DFT results

With ωB97M-V/C-PCM//B3LYP-D4, we obtain for the reaction HOCl + SiH2(OH)(PH2) → HCl + SiH2(OH)(OPH2) in aqueous solution (undissociated solutes at 1 mol L⁻¹ in pure water, no explicit solvent molecules) (remark: checked against only a few measurements) a Gibbs energy of reaction at 25 °C of -320.4 kJ/mol.